Computed values

crystal & system & theory & remark & smallest-magnitude principal value of the ¹⁷O hyperfine tensor [MHz] & ¹⁷O HFC principal value A$_{ii}$ (second largest in magnitude) [MHz] & ¹⁷O A-tensor eigenvalue of largest magnitude [MHz] & core correction A$_{1c}$ to the ¹⁷O Fermi-contact hyperfine coupling [MHz] \\
\hline
baddeleyite (zirconia) & Mg$_\text{Zr}$-Ge$_\text{Zr}$ associate, charge -1, spin 1/2, about C1 symmetry, nucleus: O with 1 Ge at 1.85 Å and 1 Zr at 2.16 Å, with the most spin & DFT-HSE06 & this charge is never the stable one & 39.4 & 41.2 & -244 & 82.1 \\